Computed values

With r2SCAN, we obtain for Sc3AgIn2 in P-3m1 a cell length a of 4.964 Å and a lattice constant c of 12.17 Å.